First-principles data

Crystal  Symmetry  Case  Method  Remark  Surface formation energy [J/m2]
wurtzite cadmium sulphide (112̄0)  No. 186  4.1 Å thick film  PBE  doubtful: it includes the strain energy of another functional's geometry  0.27
Rb2SbCl6  Fm-3m  (111) surface, 17.5 Å film  PET-OMAD-S (machine-learned potential)  -  0.05
N₃TaW₂ (112̄0)  No. 187  8.7 Å thick film  PBE  -  1.89
PbPt (101̄0)  No. 194  11.2 Å thick film  PBEsol  -  0.77